crystal  symmetry  case  expt.  method  remark  result
rock-salt ClLi  -  Zn incorporated on the Li sublattice, 1 of 27 replaced  -  LDA  -  M_tot per cell 0.993 μB; largest on-site spin moment 0.418 μB
F3Lu  P-3m1, no. 164  (10-10) surface plane, slab thickness = 13.2 Å  -  PET-OMat-S (machine-learned potential)  -  γ_surf 0.33 J m⁻²
Ni  -  (001) surface plane, slab thickness = 10.6 Å  work function = 5.22 eV ((001) face)  r2SCAN  -  vacuum work function 4.98 eV
Mg2O3Zn  -  (10-10) thin film, film thickness ~10 Å, {211}-oriented with respect to the parent cubic axes, Ca in place of the outermost Mg  -  PBE+D3  -  calculated direct gap E_g,dir 0.566 eV
α-Si3N4  P31c  B substituting for Si (site 2 of 2), 1 in 12  -  PBEsol  doubtful  M_tot per cell 0.454 μB; largest on-site spin moment 0.064 μB
moganite (O2Si)  -  (001) surface plane, slab thickness = 13.7 Å  bulk O2Si (phase not stated): band gap = 9.0 eV (indirect)  HSE06@PBE  -  calculated bandgap 3.94 eV
Br3Sb  C2/m, no. 12  isolated sheet, 2-layer  -  PET-OMat-S+D3(BJ) (machine-learned potential)  -  cleaving energy 0.18 J m⁻²
CuPt-ordered AlInP2  -  (11-20) surface plane, slab thickness = 16.2 Å  -  rVV10  -  VBM depth below vacuum 5.48 eV
Na2Se3  Cmc21, no. 36  -  -  PBEsol  -  formation energy -0.65 eV per atom
N4O3Si3Y2 melilite  -  (100) surface plane, slab thickness = 7.6 Å  -  r2SCAN  doubtful: it includes the strain energy of another functional's geometry  γ_surf 2.73 J m⁻²
IrRh5  -  (100) thin film, thickness ≈ 13 Å, indexed as {111} in the underlying cubic cell  -  LDA  -  electronic density of states near the Fermi level (within about 0.2 eV) 1.425 states/eV per atom
C54-Si2Ti  -  (001) surface plane, slab thickness = 17.0 Å  -  PBE  doubtful: it includes the strain energy of another functional's geometry  γ_surf 1.87 J m⁻²